First-principles data

Crystal, Symmetry, Method, E_f [eV/atom]
Ni₂Bi₃, "R3̄c, rhombohedral", r2SCAN, 0.03
CuIn₂AsS₂, "I4̄m2, tetragonal", r2SCAN, -0.52
CoTi3Se6, R-3, r2SCAN, -1.17
Tb₅ZnTe₄, "I4/m, tetragonal", r2SCAN+rVV10, -1.36